First-principles data

RPBE run on P diffusion along the coincident-site Mo(110)/TiN(111) heterointerface (Ti-terminated TiN), 14:13 coincidence cell, rotation angle 0.8°, TiN strained by 0.2% and -2.7% (remark: the same calculation in r2SCAN missed its lab check; an idealized interface) finished: E(substitutional P) − E(most stable P state there) = 0.00 eV, energy of the P_Mo–V_Mo pair relative to the most stable P state there = 2.13 eV, excess energy of interstitial or interstitialcy P over the most favorable P state there = 0.75 eV
PBEsol run on interfacial diffusion of P along the N-terminated Ir(111)–TiN(111) coincidence boundary, 16:13 coincidence cell, rotation angle 13.9°, TiN strained by 0.8% and 0.8% (remark: the same calculation in r2SCAN missed its lab check; an idealized interface) finished: E(substitutional P) − E(most stable P state there) = 0.12 eV, energy of the P_Ir–V_Ir pair relative to the most stable P state there = 1.01 eV, excess energy of interstitial or interstitialcy P over the most favorable P state there = 0.00 eV